* α-cristobalite SiO2(101) with 4.9 single silanols per nm², Cl atom (in Cl3HTa; bonded to Ta; Cl-Ta 2.35 Å; one of 2 alike) of the adsorbed product of the step O-TaCl4* + SiH4 → O-TaHCl3* + SiH3Cl (earlier: TaCl5 binds at O-H and loses Cl as HCl), coverage 0.61 per nm²: PBEsol ΔSCF on r2SCAN+rVV10 geometries (remark: not checked against measurements; the product may have lower forms) core-level Cl 2p3/2 binding-energy shift (relative to Cl bonded to Ta in gaseous TaCl5, the mean over its unlike such atoms) -1.04 eV
* clean (010) face of orthorhombic NiSi (Pnma, shortest axis b), Cl atom (bonded to Si, and to Ni of the surface; one of 2 alike) of intact adsorbed SiHCl3, at a coverage of 0.89/nm²: RPBE ΔSCF on r2SCAN+rVV10 geometries (remark: not checked against measurements; the thin slab distorts; the surface is metastable, as it has a lower form; at best metastable, as a reacted form is lower) core-level Cl 2p3/2 binding-energy shift (relative to Cl bonded to Si in gaseous SiHCl3, after adding the adsorbate-free surface's work function) -3.42 eV
* bare Cu(111), Cl atom (bonded to 3 Cu of the surface; one of 2 alike) of reacted GeCl2 (split into Ge (on Cu) and 2 × Cl (on Cu)), coverage 1.14 per nm²: PBEsol ΔSCF on r2SCAN+rVV10 geometries (remark: not checked against measurements; other products may be lower) core-level Cl 2p3/2 binding-energy shift (relative to Cl bonded to Ge in gaseous GeCl2, after adding the adsorbate-free surface's work function) -2.40 eV
* pristine surface of amorphous InGaZnO4, Cl atom (bonded to Ta, and to Zn of the surface) of intact adsorbed TaCl5, at a coverage of 0.86/nm²: r2SCAN ΔSCF on r2SCAN+rVV10 geometries (remark: not checked against measurements; one small patch, and a learned potential made the glass; partly dissociated, with a bond stretched by over 18%; a bond of the surface opens) core-level Cl 2p3/2 binding-energy shift (relative to Cl bonded to Ta in gaseous TaCl5, 2.27 Å from its heavy neighbour) -1.22 eV, initial-state part of the Cl 2p3/2 shift (relative to Cl bonded to Ta in gaseous TaCl5, 2.27 Å from its heavy neighbour) -0.17 eV, final-state (screening) part of the Cl 2p3/2 shift (relative to Cl bonded to Ta in gaseous TaCl5, 2.27 Å from its heavy neighbour) -1.05 eV